DFT results

Compound	Symmetry	System	Method	Remark	Result
zinc-blende ZnS	-	[110], [001] shear strain component = +4.5%	DFT (PBEsol)	-	strain energy 5.909 meV atom⁻¹; σ_shear 2.178 GPa
hexagonal Br2 P1 Pb2 Rb1	P-6m2, No. 187	(0001) in-plane biaxial strain of +2%	DFT (r2SCAN)	-	strain energy 3.944 meV atom⁻¹; average in-plane stress (tensile positive) 0.977 GPa
rhombohedral C1 In2 O1	R-3m, No. 166	uniaxial strain ∥ [0001]: -1.6%	SevenNet-l3i5 (machine-learned potential)	-	strain energy 1.625 meV atom⁻¹; σ (uniaxial, tension positive) -2.298 GPa
W3MoO12	I4mm	+0.5% biaxial strain in the (001) plane	PET-OMAD-S (machine-learned potential)	-	strain energy 0.927 meV atom⁻¹; average in-plane stress (tensile positive) 2.131 GPa
La2Zr2O7	Fd-3m	-2% uniaxial strain along [110]	PET-MAD-S 1.6 (machine-learned potential)	-	strain energy 4.181 meV atom⁻¹; σ (uniaxial, tension positive) -4.730 GPa
cubic ordered K0.5Na0.5ZnF3	Fm-3m, No. 225	uniaxial strain ∥ [001]: -1.5%	SevenNet-l3i5 (machine-learned potential)	-	strain energy 1.051 meV atom⁻¹; σ (uniaxial, tension positive) -1.666 GPa
rhombohedral C1 Si1 Ti2	R-3m, No. 166	biaxially strained by +1.6% in the (0001) plane, cell otherwise fixed	SevenNet-l3i5 (machine-learned potential)	-	strain energy 6.931 meV atom⁻¹; average in-plane stress (tensile positive) 5.155 GPa
Ni4SiGe3	Pm	+2% biaxial strain in the (001) plane, other dimensions held	PET-OMAD-S (machine-learned potential)	-	strain energy 11.06 meV atom⁻¹; average in-plane stress (tensile positive) 6.599 GPa
cubic Mg3P2 (magnesium phosphide)	Pn-3m, No. 224	(111) in-plane biaxial strain of -1.5%	SevenNet-0 (machine-learned potential)	-	strain energy 3.578 meV atom⁻¹; average in-plane stress (tensile positive) -1.739 GPa
orthorhombic CsSrCl3 (cesium strontium chloride)	Cmcm, No. 63	(100) in-plane biaxial strain of -0.75%	SevenNet-l3i5+D3(BJ) (machine-learned potential)	-	strain energy 0.500 meV atom⁻¹; average in-plane stress (tensile positive) -0.320 GPa
orthorhombic ordered Sn0.5Ge0.5O2	Cmmm, No. 65	(001) in-plane biaxial strain of +1%	DFT (LDA)	-	strain energy 2.338 meV atom⁻¹; average in-plane stress (tensile positive) 3.450 GPa
monoclinic indium monoselenide	C2/m, No. 12	biaxially strained by +3.6% in the (001) plane, cell otherwise fixed	r2SCAN+rVV10	-	strain energy 24.77 meV atom⁻¹; average in-plane stress (tensile positive) 3.802 GPa
trigonal Cd1 F1 Mg1 N1	P3m1, No. 156	(0001) in-plane biaxial strain of -1.5%	DFT (PBEsol)	-	strain energy 2.832 meV atom⁻¹; average in-plane stress (tensile positive) -1.915 GPa
Ru2PtNiGe4	Pm	+1% uniaxial strain along [100]	MACE-MPA-0 (machine-learned potential)	-	strain energy 0.516 meV atom⁻¹; σ (uniaxial, tension positive) 1.077 GPa
KSbO3	Pnma	+1.2% biaxial strain in the (100) plane	PET-OMAD-S (machine-learned potential)	doubtful	strain energy 3.490 meV atom⁻¹; average in-plane stress (tensile positive) 3.597 GPa
SiGe	P-6m2	-2% uniaxial strain along [11-20]	PET-OMat-S (machine-learned potential)	-	strain energy 3.932 meV atom⁻¹; σ (uniaxial, tension positive) -2.848 GPa
trigonal As2 Ga2 In1 Sb1	P3m1, No. 156	uniaxial strain ∥ [1-100]: -1.2%	PBE+D3(BJ)	-	strain energy 0.924 meV atom⁻¹; σ (uniaxial, tension positive) -0.910 GPa
cubic C7 Si1	P-43m, No. 215	(001) in-plane biaxial strain of +2.4%	PET-OMat-S (machine-learned potential)	-	strain energy 18.11 meV atom⁻¹; average in-plane stress (tensile positive) 16.98 GPa
monoclinic Ag2 Cu3 In1 Sn2	Pm, No. 6	uniaxial strain ∥ [010]: +2%	MACE-MPA-0 (machine-learned potential)	-	strain energy 1.008 meV atom⁻¹; σ (uniaxial, tension positive) 0.876 GPa
orthorhombic Al1 Ga2 N3	Immm, No. 71	+1% [001] uniaxial strain, lateral dimensions fixed	CHGNet 0.3.0 (machine-learned potential)	-	strain energy 0.842 meV atom⁻¹; σ (uniaxial, tension positive) 3.077 GPa
monoclinic ordered PbSnSe0.5S0.5Te	Pm, No. 6	(001) in-plane biaxial strain of -0.5%	PET-OMAD-S (machine-learned potential)	-	strain energy 0.245 meV atom⁻¹; average in-plane stress (tensile positive) -0.244 GPa
rhombohedral ordered Sn0.5Ge0.5	R3m, No. 160	(0001) in-plane biaxial strain of +0.8%	GFN1-xTB (tight binding)	-	strain energy 1.265 meV atom⁻¹; average in-plane stress (tensile positive) 0.773 GPa
HfZrO4	-	sheet, +1% uniaxial strain in its plane, at right angles to a shortest lattice vector	PET-MAD-S 1.6 (machine-learned potential)	-	strain energy 1.491 meV atom⁻¹; uniaxial membrane stress (negative in compression) 1.554 N/m
tetragonal K1 La1 O6 Sn2	P4/mmm, No. 123	uniaxial strain ∥ [001]: +1%	CHGNet 0.3.0+D3(BJ) (machine-learned potential)	-	strain energy 0.852 meV atom⁻¹; σ (uniaxial, tension positive) 1.886 GPa
CdHgSTe	Pmm2	+1% biaxial strain in the (001) plane	DFT (r2SCAN)	-	strain energy 0.675 meV atom⁻¹; average in-plane stress (tensile positive) 0.405 GPa
monoclinic Al1 Ga1 O3	Cm, No. 8	(001) in-plane biaxial strain of -2%	DFT (PBEsol)	-	strain energy 8.878 meV atom⁻¹; average in-plane stress (tensile positive) -6.755 GPa
tetragonal strontium zirconate	I4/mcm, No. 140	uniaxial strain ∥ [001]: +0.8%	BLYP	-	strain energy 0.762 meV atom⁻¹; σ (uniaxial, tension positive) 2.052 GPa
2H-SiC	P63mc	+2.25% shear strain between [1-100] and [0001]	MEAM (force field)	-	strain energy 1.710 meV atom⁻¹; σ_shear 2.369 GPa
hexagonal La1 Pt5	P6/mmm, No. 191	(0001) in-plane biaxial strain of +1.5%	SevenNet-l3i5 (machine-learned potential)	-	strain energy 6.820 meV atom⁻¹; average in-plane stress (tensile positive) 3.685 GPa
tetragonal NaBiS2 (sodium bismuth sulfide)	I41/amd, No. 141	(001) in-plane biaxial strain of -1%	PET-MAD-S 1.6 (machine-learned potential)	-	strain energy 2.356 meV atom⁻¹; average in-plane stress (tensile positive) -1.651 GPa
monoclinic nickel diphosphide	-	(100) in-plane biaxial strain of +1.6%	DFT (r2SCAN)	-	strain energy 9.079 meV atom⁻¹; average in-plane stress (tensile positive) 6.183 GPa
beta-MoGe2	I4/mmm	+0.5% biaxial strain in the (001) plane	PET-MAD-S 1.6 (machine-learned potential)	-	strain energy 0.894 meV atom⁻¹; average in-plane stress (tensile positive) 1.898 GPa